Simulation summary

- Sc2InGaO6 in Cm, Cm order with 29% unlike pairs: vdW-DF-cx (remark: doubtful: the cell's symmetry or starting geometry may have kept it from a lower structure) calculated band gap E<sub>g</sub> 3.05 eV
- cubic AlMn<sub>2</sub>W in Fm-3m, #225: PBE average volume per atom 12.8 Å^3/atom